Computed values

* ordered Sr0.5Ca0.5B2C2 in P4/nbm, No. 125: PET-OMAD-S (machine-learned potential) aggregate shear-wave velocity V_S 5.337 km s⁻¹, θ_D from elastic constants 791.2 K
* BaAu2SiSe4 in I222: DFT (PBEsol) aggregate shear-wave velocity V_S 1.183 km s⁻¹, θ_D from elastic constants 133.4 K